We ran MACE-MPA-0 (machine-learned potential) on a neutral missing Ga atom (VGa) in AuGaSe2 (space group P4_2/m) (relative to the pure elements, supercell of 32 atoms) and found that its formation enthalpy is 2.93 eV.

When a neutral Sn-on-Ge antisite (SnGe) (site 8 of 9) in ordered Sn0.4375Ge0.5625 (space group P1) (Sn-rich limit, 32-atom supercell) is calculated with DFT (LDA) (remark: doubtful: it includes the strain energy of another functional's geometry), the formation enthalpy is -0.13 eV.

We ran DFT (LDA) on a neutral missing Au atom (VAu) (next to 3 Au, 4 Rh and 7 Zn) in Rh2Au3Zn4 (space group P-3m1) (relative to the pure elements, supercell of 36 atoms) (remark: doubtful: it includes the strain energy of another functional's geometry) and found that its formation enthalpy is 1.49 eV.

We ran MACE-MPA-0 (machine-learned potential) on a neutral missing N atom (VN) (site 2 of 2) in Ga3N2P (space group R3) (relative to the pure elements, supercell of 24 atoms) and found that its formation enthalpy is 1.38 eV.

When a neutral Ni vacancy in CaNi3O4 (space group Pm-3n) (32-atom cell, from the pure elements) is calculated with r2SCAN+rVV10, the formation enthalpy is 1.74 eV.

We ran DFT-PBEsol on a neutral missing Al atom (VAl) (site 1 of 4) in InAl2N2As (space group Cm) (relative to the pure elements, supercell of 36 atoms) (remark: doubtful: a label or description may not fit the structure that was computed) and found that its formation enthalpy is 2.39 eV.

We ran DFT (r2SCAN) on a neutral missing Al atom (VAl) (next to 2 As and 2 Sb) in Ga2Al2AsSb3 (space group P1) (relative to the pure elements, supercell of 32 atoms) (remark: doubtful) and found that its formation enthalpy is 3.11 eV.

We ran DFT (r2SCAN) on a neutral H interstitial (H_i) in Cd7S6Se (space group R3m) (relative to the pure elements, supercell of 42 atoms) and found that its formation enthalpy is 1.93 eV.